DFT results

interstitial H in amorphous In-Si-O with an In/Si atomic ratio of 5/1, average of O sites with first-shell composition In3Si1 by r²SCAN (remark: a learned potential made the glass; not checked against measurements) -> E − ⟨E⟩ over O sites at q = +1 0.83 eV